DFT results

Within r2SCAN+rVV10, Cl8CsH2Pu (space group #2) is found to have an average Cs Bader charge of 0.89 e, an average Pu Bader charge of 2.28 e, an average H Bader charge of 0.35 e and an average Cl Bader charge of -0.48 e.